Simulation summary

At the r²SCAN level, MgAl2 (P-3m1) (on the lattice of CdAl2) shows an average band velocity magnitude at EF of 12.26 10⁵ m/s.